Simulation summary

Compound, Space group, Functional, Remark, Highest zone-center phonon frequency [cm-1]
monoclinic ordered In0.4Ga0.4Al0.2P, "Cm, no. 8", DFT (PBEsol), without LO-TO splitting, 425
monoclinic N6NbTi5, "C2/m, no. 12", MACE-MPA-0 (machine-learned potential), without LO-TO splitting, 581
hexagonal AsBiNi2, "P-6m2, no. 187", DFT (PBEsol), without LO-TO splitting, 264
hexagonal C2MnNb, "P63/mmc, no. 194", DFT (PBEsol), without LO-TO splitting, 656
tetragonal ordered Na0.5Li0.5Cl, "P4/mmm, no. 123", PET-OMAD-S+D3(BJ) (machine-learned potential), without LO-TO splitting, 271
orthorhombic ordered TaAs0.5P0.5, "Imm2, no. 44", DFT (PBEsol), without LO-TO splitting, 385
monoclinic AlGaInP3, "Cm, no. 8", PET-OMat-S (machine-learned potential), without LO-TO splitting, 413
Pb3S2Se, Immm, PET-OMAD-S (machine-learned potential), without LO-TO splitting, 192
monoclinic Ga3S2Se, "C2/m, no. 12", PBE+D3(BJ), without LO-TO splitting, 353
monoclinic ordered Sc0.8In0.2N, "C2/m, no. 12", PET-MAD-S 1.6 (machine-learned potential), without LO-TO splitting, 599
trigonal Pb2S2SnTe, "P3m1, no. 156", DFT (PBE), without LO-TO splitting, 212
monoclinic Si4VW, "C2/m, no. 12", MACE-MPA-0 (machine-learned potential), without LO-TO splitting, 380